Simulation summary

ZnN₂O₆ [Pa-3] | r2SCAN+D3(BJ) | directionally averaged hole effective mass (harmonic mean) 3.401 m0
Sn₂TaZrO₆ [R3m] | MACE-MPA-0 (machine-learned potential) | lowest optical-branch frequency at the BZ center (negative for an imaginary mode) 60.20 cm⁻¹
MnGa₂BiO₈ [Cmmm], using the MnGa₂SbO₈ cell parameters | optB86b-vdW+U | average DOS within approximately ±0.4 eV of the Fermi level 0.317 states/eV per atom | spin polarization near E_F 61.51 % | maximum local spin moment 2.840 μ_B
Cs3TlF6 [I4/mmm] | r2SCAN meta-GGA | median optical excitation energy 13.39 eV
In₆N₃As₂Sb [Cm] | GGA-PBEsol | E_form 0.1 eV atom⁻¹
Au₄Li₃ [Immm] | r2SCAN meta-GGA | average DOS within approximately ±0.2 eV of the Fermi level 0.229 states/eV per atom
Ba₂Au₅Sb₂P [P-4m2] | r2SCAN meta-GGA | mass density 9.923 g/cm³ | nearest-neighbor distance averaged over all atoms 2.884 Å | unit-cell edge length a 5.107 Å | length of lattice vector c 9.844 Å | mean distance between the phosphorus site and the 4 closest atoms 2.753 Å
LaAu₄Cd₃ [P4/mmm] | HSE06 hybrid DFT | theoretical band-gap energy 0.0 eV